{"compound": "CaF2", "space_group": "Fm-3m", "system": "La on Ca's site next to La on Ca's site, in its lowest form at each charge", "method": "HSE06", "remark": "the supercell may bias an open shell's anisotropy; not checked against measurements", "change in charged-state formation energy at EF = VBM, q = +1, hydrostatic ΔV/V = -1.5% [meV]": 168, "change in charged-state formation energy at EF = VBM, q = +1, hydrostatic ΔV/V = +1.5% [meV]": -159, "formation energy shift for q = +1 at EF = EV under -2% in-plane biaxial strain on (001), energetically preferred orientation [meV]": 338, "formation energy shift for q = +1 at EF = EV under +2% in-plane biaxial strain on (001), energetically preferred orientation [meV]": -221, "formation energy at -1% strain under [110] uniaxial stress relative to the unstrained crystal, charge state +1, energetically most favourable orientation, Fermi level at the valence band maximum [meV]": 29, "formation energy at +1% strain under [110] uniaxial stress relative to the unstrained crystal, charge state +1, energetically most favourable orientation, Fermi level at the valence band maximum [meV]": -32}
{"compound": "elementary step Nb(CH3)3Cl2* → Nb(CH3)3Cl* + Cl* on the Si termination of NbSi2(10-12) at 9.8 nm⁻² H precoverage", "system": "supercell area of 1.53 nm²", "method": "RPBE//rev-vdW-DF2", "remark": "the saddle has no imaginary mode on a rigid slab; the surface itself rearranges; the layer rearranges into a higher form than its reference, and a lower one may exist", "transition-state energy relative to the gas-phase reactant [eV]": 1.61, "transition-state destabilization relative to the clean surface, both energies referenced to the gas (positive = less stable) [eV]": 1.01}
{"compound": "diamond-cubic Ge", "space_group": "Fd-3m", "system": "Ga on Ge's site next to In on Ge's site, net spin 1 μB at charge -1 and 0 μB at charge -2", "method": "HISS", "remark": "the pair isn't bound at some charges; such values missed their lab check", "free-to-bound emission linewidth at 0 K (electron capture in charge state -1) [eV]": 0.15, "PL band width W(0 K) for hole capture by the -2 state [eV]": 0.12}
{"compound": "CH3CC adsorbed on the Al-terminated NiAl(100) surface", "method": "rev-vdW-DF2", "remark": "this method missed its lab check", "ΔE_form (ref. CH4(g) and H2(g)) [eV]": 2.87}
{"compound": "Al(CH3)3Cl(ads) → Al(CH3)3(ads) + Cl(ads) on Al-terminated Ni2Al3(10-11)", "method": "optB88-vdW//rev-vdW-DF2", "remark": "the same calculation in rev-vdW-DF2 missed its lab check; the saddle has no imaginary mode on a rigid slab; an earlier saddle may be higher", "activation barrier relative to the adsorbed reactant [eV]": 0.23}
{"compound": "CH2CH* on Rh(100)", "method": "optB88-vdW//rev-vdW-DF2", "remark": "the same calculation in rev-vdW-DF2 missed its lab check", "ΔE_form (ref. CH4(g) and H2(g)) [eV]": 1.34}
{"compound": "Ga-Zn-O in the amorphous phase (Ga:Zn at. ratio 1:5)", "system": "O atom (bonded to 4 Zn; 1.81 Å from the defect) at an O vacancy (charge +2; the missing O was bonded to 4 Zn; nearest metals Zn at 1.6 Å, Zn at 1.9 Å, Zn at 2.2 Å, Zn at 2.5 Å and Zn at 3.1 Å)", "method": "LAK on r2SCAN geometries", "remark": "such values missed their lab check; a learned potential made the glass; includes a lasting rearrangement of the glass", "NQCC C_Q for ¹⁷O [MHz]": 2.54}
{"compound": "4H-SiC(0001):H (1 H per top Si)", "system": "etch step (*C)3Si• + CF4(g) → (*C)3SiF + CF3(g) (the dangling bond taking F from CF4), cell area 0.98 nm²", "method": "r2SCAN+rVV10", "remark": "on the hexagonally stacked one of this polytype's two terraces", "highest occupied eigenvalue of the reacted slab, referenced to the vacuum level, with no gas-phase products present [eV]": -6.31, "lowest unoccupied eigenvalue of the reacted slab, referenced to the vacuum level, with no gas-phase products present [eV]": -3.49, "outward surface dipole change per cell from before to after the step, with any gas-phase product removed [e Å]": -0.10}
{"compound": "Sb on Ru's site in amorphous Ru50Zr50", "system": "mean over sites", "method": "PBEsol on r2SCAN geometries", "remark": "the same calculation in r2SCAN missed its lab check; a learned potential made the glass; some hops differ from the host atom's; sites were chosen for an easy hop of the host's atom", "difference in vacancy-mediated diffusion activation energy from Ru self-diffusion, taken as barrier difference less vacancy binding energy [eV]": -0.23}
{"compound": "InGaZnO4 (amorphous, 6.9 surface OH per nm²)", "system": "surface Ga atom (bonded to 3 O, and to N of the adsorbate; 1.4 Å below the adsorbate-free surface's top heavy atom) beside the adsorbed product of the step O-H* + O-Hf(NEtMe)3* → (O)2Hf(NEtMe)2* + HNEtMe (earlier: Hf(NEtMe)4 binds at O-H and loses NEtMe as HNEtMe), coverage 0.86 × 10¹⁴ cm⁻²", "method": "PBEsol ΔSCF on r2SCAN+rVV10 geometries", "remark": "its lab check passed, but had no case like this; one small patch, and a learned potential made the glass; the surface is metastable, as it has a lower form; its calibration, in a metal, may not carry over; the product may have lower forms", "binding energy Eb of the gallium 2p3/2 level with respect to the vacuum level of the surface without adsorbates (calibrated to one measured line) [eV]": 1122.40}
{"compound": "(110) ZnF2 surface", "system": "ligand transfer F* + Hacac → acac* + HF, which hands acac to a top Zn atom (originally bonded to 5 F), 1.65 nm² supercell", "method": "r2SCAN+rVV10", "r(O-Zn) at the TS, bond formed [Å]": 1.94, "r(H-F) at the TS, bond formed [Å]": 0.96, "r(H-O) at the TS, bond broken [Å]": 2.14, "r‡(F-Zn), shorter of two cleaved bonds [Å]": 2.21, "r‡(F-Zn), longer of two cleaved bonds [Å]": 2.97, "lower bound for the TS imaginary mode (magnitude) [1/cm]": 196}
{"compound": "Co", "space_group": "P63/mmc, hexagonal", "system": "uniaxial tension along [0001] superimposed on a constant hydrostatic tensile stress of 2 GPa, other stress components relaxed, stress and strain relative to the hydrostatic state", "method": "PBEsol", "deformation enthalpy at 1% elongation [meV/atom]": 1.3, "deformation enthalpy at 2.5% elongation [meV/atom]": 7.7, "deformation enthalpy at 5% elongation [meV/atom]": 29.1, "deformation enthalpy at 7.5% elongation [meV/atom]": 61.3, "deformation enthalpy at 10% elongation [meV/atom]": 102.2}
{"compound": "HfZrO4", "space_group": "Pc, monoclinic", "system": "H_i-W_Hf, total magnetic moment 1 μB for q = +2 and 2 μB for q = +1, metastable configuration at q = +1", "method": "r2SCAN", "remark": "the pair isn't bound at some charges; the host also self-traps holes; such values missed their lab check", "PL band width W(0 K) for hole capture by the +1 state [eV]": 0.52}
{"compound": "bare a-Al2O3 surface", "system": "F atom (bonded to W; one of 4 alike) of intact adsorbed WF6, coverage 0.90 × 10¹⁴ cm⁻²", "method": "r2SCAN ΔSCF on r2SCAN+rVV10 geometries", "remark": "its lab check passed, but had no case like this; one small patch, and a learned potential made the glass; partly dissociated, with a bond stretched by over 18%; at best metastable, as a reacted form is lower; less sure, as electrons probably drifted into a level that the hole pulls down", "binding energy Eb of the fluorine 1s level with respect to the vacuum level of the surface without adsorbates (calibrated to one measured line) [eV]": 691.71}
{"compound": "gaseous TiClI", "system": "name: chloroiodotitanium", "method": "binary-encounter-Bethe (BEB) theory on Hartree-Fock orbitals with an ωB97M-V threshold", "remark": "not checked against measurements", "k_ion (Maxwellian electrons, kBT = 2 eV) [m³/s]": 5.4e-16, "k_ion (Maxwellian electrons, kBT = 3 eV) [m³/s]": 4e-15, "k_ion (Maxwellian electrons, kBT = 5 eV) [m³/s]": 2.3e-14, "k_ion (Maxwellian electrons, kBT = 10 eV) [m³/s]": 1e-13}
{"compound": "wurtzite AlN", "system": "Hf_Al-C_N, charge -1, spin 1/2, about Cs symmetry, nucleus: Hf with 1 C at 2.05 Å and 3 N at 2.06 to 2.14 Å, part of the defect and with the most spin", "method": "HSE06", "site spin magnetisation (Voronoi-cell integration) [electrons]": 0.277, "atomic s spin population ρs (PAW sphere) [electrons]": 0.003, "p-projected spin magnetization within the atom's PAW sphere [electrons]": 0.013, "integrated d spin density inside the atomic PAW sphere [electrons]": 0.154}
{"compound": "TiN(111), with a full layer of NH in the places of the next N", "system": "reaction N-TiCl3* + NH3 + NH3 → N-TiCl2(NH2)* + NH3·HCl (co-reactant's ligand exchange; following N-H* + TiCl4 → N-TiCl3* + HCl; the grafted Ti is bonded to one N and two NH of the surface), 0.93 nm² cell", "method": "rev-vdW-DF2//r2SCAN+rVV10", "remark": "not checked against measurements", "pre-reaction co-adsorption energy of both molecules, negative for binding [eV]": -1.24, "reaction energy from separated reactants to adsorbed products, before desorption [eV]": -0.55}
{"compound": "polar orthorhombic (Pca21) ZrO2 with Sr on 3.12% of the cation sites, compensating vacancies on 1.56% of the O sites and uncompensated vacancies on 1.56% of the O sites", "system": "stress-free, one quasi-random Zr31SrO62 cell, single domain, axis 1 the long one and 3 along the polarization as counted from fluorite", "method": "LDA", "remark": "not checked against measurements", "elastic stiffness coefficient c44 (Voigt notation) [GPa]": 81, "elastic stiffness coefficient c55 (Voigt notation) [GPa]": 84, "elastic stiffness coefficient c66 (Voigt notation) [GPa]": 112}
{"compound": "the reaction Al(C2H5)2(Cp)* → Al(C2H5)2* + (Cp)* on Al/Co-terminated CoAl(110)", "method": "harmonic transition-state theory on optB88-vdW//rev-vdW-DF2", "remark": "the same calculation in rev-vdW-DF2 missed its lab check on barriers; an adsorbate's ring lies on the surface, and has nearly left its metal; the program warned about an electronic state; no saddle was found on the path", "log10(kf/s⁻¹) at 200 °C": 10.6, "log10(kf/s⁻¹) at 300 °C": 11.4, "log10(kf/s⁻¹) at 400 °C": 12.0}
{"compound": "WC", "space_group": "P-6m2, hexagonal", "system": "In diffusion via vacancies, substituting for W, as a complex with a vacant W site", "method": "r2SCAN", "remark": "not checked against measurements", "solute–vacancy binding enthalpy at 0 K (positive when the pair is bound) [eV]": 0.85}
{"compound": "α-quartz SiO2", "system": "P_Si-P_Si, M_tot = 0 μ_B at q = +2, M_tot = 1 μ_B at q = +1", "method": "HSE06", "remark": "one charge is never the lowest (negative U); the pair isn't bound at some charges; one vibration describes it poorly; from an extrapolated curve; such values missed their lab check", "electron–phonon coupling strength (Huang–Rhys factor) in charge state +1, from the geometry of charge state +2": 93}
{"compound": "diamond (C)", "system": "V_C-V_C, M_tot = 0 μ_B at q = +2, M_tot = 1 μ_B at q = +1", "method": "r2SCAN", "remark": "one charge would lose its carrier to a band; this method missed its lab check", "(1+/2+) thermodynamic transition level above the valence band edge [eV]": -0.16, "(1+/2+) thermodynamic transition level below the conduction band edge [eV]": 4.52}
{"compound": "reaction Ni(CH2CHCH2)Cp(g) + 3 SiH4(g) → NiSi2(s) + CpH(g) + SiH3CH2CHCH2(g) + 4 H2(g)", "method": "ωB97M-V with measured sublimation enthalpies and rev-vdW-DF2's formation energy of the solid", "remark": "this method missed its lab check", "ΔH_rxn(298 K) [eV]": -2.77}
{"compound": "short-circuited metal-insulator-metal stack (metal: Mo(111), insulator: wurtzite Al0.86B0.14N(0001))", "system": "thickness 8 cation layers, zigzag-chain ordering of the minority cation, bcc-Mo strained to the film's in-plane lattice, single domain, abrupt interfaces", "method": "PBEsol with a finer k-mesh on r2SCAN+rVV10 geometries", "remark": "the same calculation in r2SCAN+rVV10 missed its lab check; includes any change in the interface's bonding", "Φn(P away from electrode) − Φn(P toward electrode) [eV]": 0.70}